DFT results

Cu in Fm-3m, randomly placed Mg atoms on Cu sites, 5.8 per 100 lattice sites
functional: GGA-PBEsol
crystallographic density D_x: 8.75 g/cc
(V − V_perfect)/V_perfect at equal number of lattice sites (uncertainty ≥ 0.5 pp): 3.3 %